Computed values

Crystal, Space group, System, Theory, Remark, Result
Ga2O4Pb, "Cc, monoclinic", "(001) biaxial strain, ε = -1.5%", PET-OMat-S (machine-learned potential), -, energy relative to the unstrained structure 2.885 meV/atom; avg. in-plane stress (+ = tension) -1.976 GPa
anatase titanium dioxide, "I4_1/amd, tetragonal", +2% axial strain in the [001] direction, PET-OMAD-S (machine-learned potential), -, energy relative to the unstrained structure 1.514 meV/atom; axial stress under uniaxial loading (tensile positive) 2.140 GPa
AlGa4InN6, "Cm, monoclinic", "(010) biaxial strain, ε = +2%", GFN1-xTB (tight binding), -, energy relative to the unstrained structure 6.031 meV/atom; avg. in-plane stress (+ = tension) 3.510 GPa
GeIn2O7Si, "Cm, monoclinic", "(100) biaxial strain, ε = +0.75%", DFT (r2SCAN), -, energy relative to the unstrained structure 0.926 meV/atom; avg. in-plane stress (+ = tension) 1.587 GPa
ordered Mg0.2Zn0.8S0.8Se0.2, "R3m, rhombohedral", "(0001) biaxial strain, ε = +2.4%", PET-MAD-S 1.6 (machine-learned potential), -, energy relative to the unstrained structure 9.649 meV/atom; avg. in-plane stress (+ = tension) 3.043 GPa
HfSnSSe3, P3m1, -3% biaxial strain in the (0001) plane, PET-OMAD-S+D3(BJ) (machine-learned potential), -, energy relative to the unstrained structure 18.76 meV/atom; avg. in-plane stress (+ = tension) -4.564 GPa
ordered Ge0.25Si0.75, "R3m, rhombohedral", +2.4% axial strain in the [0001] direction, DFT (PBEsol), -, energy relative to the unstrained structure 6.050 meV/atom; axial stress under uniaxial loading (tensile positive) 3.946 GPa
Cd4Hg2SSe5, "P3m1, trigonal", "(11-20) biaxial strain, ε = +1.6%", PET-OMAD-S (machine-learned potential), -, energy relative to the unstrained structure 3.062 meV/atom; avg. in-plane stress (+ = tension) 1.126 GPa
Ge5Si, "P-3m1, trigonal", "(0001) biaxial strain, ε = -3%", DFT (r2SCAN), -, energy relative to the unstrained structure 27.75 meV/atom; avg. in-plane stress (+ = tension) -6.798 GPa
ordered Hf0.5Zr0.5N, "P4/mmm, tetragonal", -1% axial strain in the [110] direction, SevenNet-l3i5 (machine-learned potential), -, energy relative to the unstrained structure 1.657 meV/atom; axial stress under uniaxial loading (tensile positive) -4.501 GPa
CaCrO4 (calcium chromate), "I4_1/amd, tetragonal", "(001) biaxial strain, ε = +1.5%", PET-OMat-S (machine-learned potential), -, energy relative to the unstrained structure 2.211 meV/atom; avg. in-plane stress (+ = tension) 1.588 GPa
ordered AlP0.5As0.5, "P3m1, trigonal", "(0001) biaxial strain, ε = +2%", DFT (LDA), -, energy relative to the unstrained structure 9.164 meV/atom; avg. in-plane stress (+ = tension) 3.382 GPa
WS2 (tungsten disulfide), "P6_3/mmc, hexagonal", "+3% uniaxial deformation along [11-20], cell otherwise fixed", RPBE, doubtful: it includes the strain energy of another functional's geometry, energy relative to the unstrained structure -9.855 meV/atom
AgAuNi2, "Pmm2, orthorhombic", -1% axial strain in the [100] direction, EAM (force field), -, energy relative to the unstrained structure 0.521 meV/atom; axial stress under uniaxial loading (tensile positive) -1.177 GPa
Cu5Mg2, "I4/mmm, tetragonal", "+3% equibiaxial strain in (001), other strain components zero", PET-MAD-S 1.6 (machine-learned potential), -, energy relative to the unstrained structure 13.30 meV/atom; avg. in-plane stress (+ = tension) 4.911 GPa
MgNb2O6, Pbcn, +2.25% shear strain between [100] and [010], SevenNet-0 (machine-learned potential), -, energy relative to the unstrained structure 0.936 meV/atom; shearing stress (τ) 1.121 GPa
ZrSiTe, P4/nmm, -0.5% biaxial strain in the (100) plane, PBE+D3(BJ), -, energy relative to the unstrained structure 0.574 meV/atom; avg. in-plane stress (+ = tension) -0.879 GPa
ordered ScGa0.5Al0.5O3, "P-6m2, hexagonal", "+2.4% uniaxial deformation along [11-20], cell otherwise fixed", DFT (PBEsol), -, energy relative to the unstrained structure 5.309 meV/atom; axial stress under uniaxial loading (tensile positive) 7.086 GPa
F6LaLu, "P2/m, monoclinic", +2.4% axial strain in the [010] direction, DFT (PBE), -, energy relative to the unstrained structure 2.333 meV/atom; axial stress under uniaxial loading (tensile positive) 2.325 GPa
ordered W0.5Mo0.5O3, "P2_1, monoclinic", +3% axial strain in the [100] direction, DFT (PBEsol), -, energy relative to the unstrained structure 3.691 meV/atom; axial stress under uniaxial loading (tensile positive) 2.836 GPa
ordered GaP0.25As0.5Sb0.25, "Amm2, orthorhombic", "+2% uniaxial deformation along [010], cell otherwise fixed", DFT (PBE), -, energy relative to the unstrained structure 3.196 meV/atom; axial stress under uniaxial loading (tensile positive) 2.197 GPa
Zn5S3Se2, R3m, +1.5% biaxial strain in the (10-10) plane, DFT (PBE), -, energy relative to the unstrained structure 3.882 meV/atom; avg. in-plane stress (+ = tension) 1.790 GPa
MoN4TaW2, "P-3m1, trigonal", "-2.4% equibiaxial strain in (0001), other strain components zero", MACE-MPA-0 (machine-learned potential), -, energy relative to the unstrained structure 41.55 meV/atom; avg. in-plane stress (+ = tension) -29.38 GPa
Bi2In3Sb2ScTe12, -, "two-dimensional crystal, biaxial in-plane strain ε = +3%", DFT (PBE), -, energy relative to the unstrained structure 11.26 meV/atom; average in-plane stress (tensile positive) 1.718 N/m